Calculations on an O atom (bonded to 2 Hf at 1.92 to 2.00 Å with an angle of 102°; 3.3 Å from the defect's centre; 1.4 Å into the amorphous HfO2 from the interface) at an O vacancy with added H (charge +1; 1.9 Å into the amorphous HfO2 from the interface) in a stack of amorphous HfO2 on single-layer WSe2 with PBEsol ΔSCF on HSE06+D3(BJ) geometries (remark: atoms' shifts narrowly missed their lab check; one small model of the interface) yield a ΔEB(O 1s) relative to the same atom in the defect-free system of 0.12 eV, an O 1s binding-energy shift excluding final-state screening, vs. the same atom with no defect of 0.16 eV and an O 1s ΔBE, final-state part (with defect minus without, same atom) of -0.04 eV.
With ωB97X-D3(BJ), we obtain for the reactant adduct in the vapor-phase ligand-exchange step PtHF5 + AlH3 → PtH2F4 + AlH2F (triplet) (remark: a species has a lower, rearranged form) a ΔS with respect to the free reactants at 298 K and 1 bar of -153.0 J/(mol K).
With harmonic transition-state theory on optB88-vdW//rev-vdW-DF2, we obtain for the reaction Ru(dmbd)(CO)3* → Ru(CO)3* + dmbd* on Ru(0001) precovered with 10.1 H per nm² (1.59 nm² cell, dmbd: 2,3-dimethylbutadiene) (remark: the same calculation in rev-vdW-DF2 missed its lab check on clean surfaces' barriers; a ligand is bound by another atom than usual; the search may have missed a lower arrangement of the layer; a lower path may have been missed; only an estimate, as no saddle converged; may be too fast, as any rise to the separated fragments isn't counted) a log10(kf/s⁻¹) at 200 °C of 6.0, a log10(kf/s⁻¹) at 300 °C of 7.5 and a log10(kf/s⁻¹) at 400 °C of 8.6.
With r2SCAN+rVV10, we obtain for the etch step (*O)SiF3 + HF(g) + HF(g) → *OH + HF(g) + SiF4(g) (HF breaking the last Si-O back bond, with a second HF as the proton's relay; once the site has reacted with 2 HF) on a-SiO2 with 4.1 F atoms/nm² (at the Si that starts bonded to F at 1.56, F at 1.57, F at 1.57 and O at 1.60 Å, whose 1.60 Å bond breaks, 1.45 nm² cell) (remark: one patch of a glass that a learned potential made; one site of one small amorphous model; the surface is metastable, as it has a lower form) a Si-F distance at the transition state (a bond that the reaction forms) of 1.83 Å, a F-H distance at the transition state (a bond that the reaction forms) of 1.15 Å, a O-H distance at the transition state (a bond that the reaction forms) of 1.24 Å, a transition-state F-H bond length, shorter of the two bonds broken of 1.13 Å, a F···H distance in the TS, longer of the two bonds that break of 1.15 Å and a scissile Si–O bond length in the transition structure of 1.73 Å.
With LAK on r2SCAN geometries, we obtain for an In atom (bonded to 5 O at 2.09 to 2.28 Å) in indium zinc oxide (amorphous, 1 In per 3 Zn) (defect-free, quenched sample 6) (remark: such values missed their lab check, which had only other elements; a learned potential made the glass) a ¹¹⁵In NMR quadrupolar coupling parameter C_Q of -153 MHz.
Calculations on a Ga atom (with a share of the trapped electrons; neighbours O at 1.86, 1.88 and 2.03 Å; nearest metal Ga at 2.55 Å; 1.73 Å from the defect) at an O vacancy holding one H (charge -1; as H on metal; the missing O was bonded to 3 Ga; nearest metals Ga at 1.6 Å, Ga at 1.7 Å, Ga at 2.2 Å, Zn at 3.3 Å and Ga at 3.5 Å) in gallium zinc oxide (amorphous, 2 Ga per 1 Zn) with DFT-r2SCAN (remark: such values missed their lab check; a learned potential made the glass; metals trap two of the electrons) yield a nuclear quadrupole coupling constant C_Q of ⁷¹Ga of 23.3 MHz and an asymmetry parameter η of the electric field gradient tensor of 0.49.
Calculations on a substrate-free HfO2 film with a thickness of 4 cation layers, cut parallel to the (100) plane of the polar Pca21 crystal (polar axis c, with 2 H2O taken up on each face per 25 Å² cell) with PBEsol on r2SCAN+rVV10 geometries (remark: the same calculation in r2SCAN+rVV10 missed its lab check) yield a surface energy σ (mean of both faces, relative to the crystal and free H2O at 0 K) of -0.2 J m-2.
With DD-r2SCAN, we obtain for a complex of a carbon-on-silicon antisite defect and a magnesium-on-silicon substitution (C_Si–Mg_Si) in 4H-carborundum (in its lowest form at each charge) (remark: not checked against measurements) a lowest of the three principal elastic dipole components, charge -1, Fermi level pinned to the VBM (positive = lattice dilation) of -6.9 eV, a median eigenvalue of Pij for q = -1 and EF = Ev (positive = lattice expansion) of -2.2 eV and a maximum eigenvalue of the elastic dipole tensor Pij for q = -1 and EF = E_VBM (positive = expansive) of -0.7 eV.